Computed values

## MgTiNi2 (space group Fm-3m)
r2SCAN meta-GGA results
electrons' mean free path at 300 K: 4.814 nm

## HfAuZnIn (space group #216)
r2SCAN meta-GGA results
electrons' mean free path at 300 K: 4.367 nm